Computed values

Formula; Symmetry; System; Method; Remark; Result
monoclinic hafnium oxide; -; Rh interstitial defect, net spin 1 μB at charge +4 and 0 μB at charge +3; HISS + one-dimensional multiphonon theory with HSE06 coupling; "an unsure charge correction; the host also self-traps holes; the repulsion is overstated; such values missed their lab check badly, and real capture can be far faster"; direct multiphonon capture cross-section at 300 K (hole capture at charge +3) 2e-22 cm²
4H-silicon carbide; No. 186; complex formed by Ti replacing Si and a vacancy on the C sublattice, on the hexagonal site of C and the quasi-cubic site of Si, net spin 1 μB at charge -1 and 0 μB at charge -2; DD-r2SCAN + one-dimensional multiphonon theory with HSE06 coupling; "depends on where the coupling is taken; such values missed their lab check badly, and real capture can be far faster"; direct multiphonon capture cross-section at 300 K (electron capture at charge -1) 2.6e-19 cm²